First-principles data

r2SCAN+U predicts that triclinic Na₂BiCuF₈ in P1̄, No. 2 has a calculated band gap of 0.41 eV.
r2SCAN+rVV10 predicts that monoclinic Rb₃Pb₂NpS₆ in C2/m, No. 12 has a calculated band gap of 0.80 eV.
HSE06 gives trigonal CsDyVBr₆ in P312, No. 149 (remark: 4f levels left out) a calculated band gap of 4.09 eV.
In the lab, AlF3 (R-3c) shows a band gap of 11.0 eV (approximate value). GW (G0W0 from r2SCAN) predicts that tetragonal aluminum fluoride in P4/mbm, No. 127 has a calculated band gap of 13.38 eV.
HSE06 gives hexagonal CrMoN₂ in P6₃/mmc, No. 194 a calculated band gap of 0.00 eV.
HSE06 gives trigonal RbKPaCl₆ in P3̄1c, No. 163 a calculated band gap of 3.48 eV.
HSE06 predicts that Cs3Ge2Cl9 in P3m1 has a calculated band gap of 2.32 eV.
HSE06 predicts that USn2Cl8 in C2/m has a calculated band gap of 2.92 eV.
r2SCAN gives Na3NiMn3S8 in R-3m a calculated band gap of 0.00 eV.
HSE06 predicts that monoclinic Li₂USnSe₄ in P2/m, No. 10 has a calculated band gap of 1.20 eV.
r2SCAN gives Fe4CoRh in C2/m a calculated band gap of 0.00 eV.
GW (G0W0 from r2SCAN) gives monoclinic Mg₂Ge₃O₈ in C2/m, No. 12 a calculated band gap of 6.33 eV.
GW (G0W0 from r2SCAN) predicts that trigonal silver hydrogen phosphate in P3₁12, No. 151 has a calculated band gap of 3.53 eV.
HSE06 gives BaP3 in C2/m a calculated band gap of 0.49 eV.
HSE06 predicts that tetragonal Ce₂CdZnAs₂O₂ in P4̄m2, No. 115 has a calculated band gap of 1.63 eV.
HSE06 gives CsTlY2S4 in P-6m2 a calculated band gap of 2.62 eV.
r2SCAN+rVV10 gives C17H15BrO4 in P-1 a calculated band gap of 3.77 eV.
HSE06 gives monoclinic Ag₂TeS in Cm, No. 8 a calculated band gap of 0.60 eV.
r2SCAN gives Sr8PdPtAu2 in P2/m a calculated band gap of 0.00 eV.
HSE06 gives YSbO3 in R3m a calculated band gap of 4.77 eV.
HSE06 predicts that monoclinic Cs₃Nd₂BiSe₆ in C2/m, No. 12 (remark: 4f levels left out) has a calculated band gap of 2.93 eV.
HSE06 predicts that AgAsOSe in P21 has a calculated band gap of 2.11 eV.
r2SCAN gives NaTiSn(PO4)3 in R3c a calculated band gap of 3.06 eV.
HSE06 predicts that triclinic GdCuW₂O₈ in P1̄, No. 2 has a calculated band gap of 2.74 eV.
r2SCAN gives tetragonal SbBO₄ in I4₁/amd, No. 141 a calculated band gap of 2.40 eV.
HSE06 predicts that monoclinic NaTi₅Se₈ in C2/m, No. 12 has a calculated band gap of 0.44 eV.
HSE06 gives NbGa2Al in I-4m2 a calculated band gap of 0.00 eV.
HSE06 gives Mg2RhAu3 in Pm a calculated band gap of 0.00 eV.
HSE06 predicts that Ni5AlSb in P4/mmm has a calculated band gap of 0.00 eV.
HSE06 gives rhombohedral BaAcAsTe in R3m, No. 160 a calculated band gap of 1.41 eV.
r2SCAN predicts that trigonal Tl₃Cd₂SnF₉ in P3̄m1, No. 164 has a calculated band gap of 2.41 eV.
HSE06 gives C11H18CdO10 in P-1 a calculated band gap of 4.93 eV.